{"compound": "rhombohedral MgCoO2", "space_group": "R3m", "method": "PET-OMat-S (machine-learned potential)", "remark": "not the ground state; without LO-TO splitting", "highest Γ-point phonon frequency [cm⁻¹]": 600}
{"compound": "tetragonal PbCaSn2O6", "space_group": "P4/mmm", "method": "SevenNet-0 (machine-learned potential)", "remark": "without LO-TO splitting", "highest Γ-point phonon frequency [cm⁻¹]": 744}
{"compound": "beta-CoAl", "system": "(001) biaxial strain, ε = +1%", "method": "EAM (force field)", "remark": "without LO-TO splitting", "highest Γ-point phonon frequency [cm⁻¹]": 289}
{"compound": "trigonal ordered Sc0.5Ga0.5N", "space_group": "P3m1", "method": "DFT (PBE)", "remark": "without LO-TO splitting", "highest Γ-point phonon frequency [cm⁻¹]": 601}